First-principles data

Task: estimate the r2SCAN meta-GGA result for CaBAsO5 (P31).
Answer: magnetic moment per atom 0.00 μB/atom

Q: What does r2SCAN meta-GGA give for NbSbO4 (C2/c)?
A: The magnetic moment per atom is 0.00 μB/atom.

Task: estimate the r2SCAN+rVV10 result for Ag2Ga2Te3S (C2).
Answer: magnetic moment per atom 0.00 μB/atom

Task: estimate the r2SCAN+rVV10 result for La6Sn6V5S22 (lanthanum tin vanadium sulfide) (P-1, triclinic).
Answer: magnetic moment per atom 0.00 μB/atom

Task: estimate the r2SCAN+rVV10 result for Nb18BiSb10Te31 (P3m1, trigonal).
Answer: magnetic moment per atom 0.00 μB/atom

Task: estimate the SCAN result for Cu2Lu2Ba3O5Te2 (I4/mmm, tetragonal).
Answer: magnetic moment per atom 0.00 μB/atom

Q: What does r2SCAN+U give for CoRb2Te3O12 (C2/m, monoclinic)?
A: The magnetic moment per atom is 0.00 μB/atom.

Task: estimate the r2SCAN meta-GGA result for Hg3Sc7N6 (P-3m1).
Answer: magnetic moment per atom 0.00 μB/atom

Q: What does r2SCANh give for LiZn5Ta5O17(SO4) (Cc)?
A: The magnetic moment per atom is 0.00 μB/atom.

Task: estimate the r2SCAN meta-GGA result for Fe5Ge (iron germanide) (P-3m1, trigonal).
Answer: magnetic moment per atom 2.15 μB/atom

Q: What does r2SCAN+rVV10 give for Rb4NaLi3O4 (rubidium sodium lithium oxide) (Cm, monoclinic)?
A: The magnetic moment per atom is 0.00 μB/atom.

Task: estimate the r2SCAN meta-GGA result for intermetallic MgPt4Ga (I4/mmm, tetragonal) (remark: the magnetic order is undecided).
Answer: magnetic moment per atom 0.07 μB/atom

Q: What does r2SCAN+rVV10 give for BaAl2Se4 (barium aluminum selenide) (I-4, tetragonal)?
A: The magnetic moment per atom is 0.00 μB/atom.

Task: estimate the r2SCAN meta-GGA result for WAlC2 (tungsten aluminum carbide) (P63/mmc, hexagonal).
Answer: magnetic moment per atom 0.00 μB/atom

Task: estimate the r2SCAN meta-GGA result for SrSnTe2 (P4/mmm).
Answer: magnetic moment per atom 0.00 μB/atom

Q: What does r2SCAN+rVV10 give for Cs3TlCl4 (cesium thallium chloride) (P4/mmm, tetragonal)?
A: The magnetic moment per atom is 0.00 μB/atom.

Q: What does r2SCAN meta-GGA give for Th3Ni3Sb4 (thorium nickel antimonide) (I-43d, cubic)?
A: The magnetic moment per atom is 0.00 μB/atom.

Q: What does r2SCAN meta-GGA give for Fe6RuPd (P4mm) (remark: the magnetic order is undecided)?
A: The magnetic moment per atom is 0.00 μB/atom.

Q: What does r2SCANh give for Sc3CrO6 (R-3) (remark: the magnetic order is undecided)?
A: The magnetic moment per atom is 0.00 μB/atom.

Task: estimate the r2SCAN meta-GGA result for GaCo35Y11CeB24 (Amm2, orthorhombic) (remark: the magnetic order is undecided).
Answer: magnetic moment per atom 0.05 μB/atom

Q: What does OFR2 give for intermetallic CrCo3 (P63/mmc, hexagonal)?
A: The magnetic moment per atom is 0.24 μB/atom.

Q: What does DFT (PBEsol) give for YRhAuSi (yttrium rhodium gold silicide) (Cmcm, orthorhombic)?
A: The magnetic moment per atom is 0.00 μB/atom.

Task: estimate the r2SCAN meta-GGA result for Hf4B2AsTe (Pmma, orthorhombic).
Answer: magnetic moment per atom 0.00 μB/atom

Q: What does rev-vdW-DF2 give for LiPtAsS2 (P21)?
A: The magnetic moment per atom is 0.00 μB/atom.